## YScIn in P3m1, superlattice with a 2 + 2 repeat
AM05 results
remark: doubtful: it includes the strain energy of another functional's geometry
E_f: -0.39 eV atom⁻¹

## CaMgAsBr in Pmm2
GGA-PBE results
remark: doubtful: it includes the strain energy of another functional's geometry
E_f: -1.06 eV atom⁻¹

## europium digermanide in P6/mmm
LDA results
E_f: -0.62 eV atom⁻¹

## GaAlCO in P3m1
GGA-PBE results
E_f: -0.74 eV atom⁻¹

## In2PSb in P-4m2
WC results
remark: doubtful: it includes the strain energy of another functional's geometry
E_f: -0.10 eV atom⁻¹

## SnGe3S4 in Pm
PET-OMat-S (machine-learned potential) results
E_f: -0.27 eV atom⁻¹

## RuRhCoNi in Pm, superlattice with a 1 + 1 repeat
GGA-PBEsol results
E_f: 0.11 eV atom⁻¹

## ZnCdSeTe in P3m1, superlattice with a 3 + 3 repeat
PET-OMat-S (machine-learned potential) results
E_f: -0.54 eV atom⁻¹